| formula | space group | method | excess of the least direct gap over the band gap by DD-r2SCANH [eV] |
|---|---|---|---|
| Cu₂MgSiTe₄ | I-42m, no. 121 | DD-r2SCANH with spin-orbit coupling | 0.10 |
| Mg2HgCdSe4 | I-42m | DD-r2SCANH with spin-orbit coupling | 0.00 |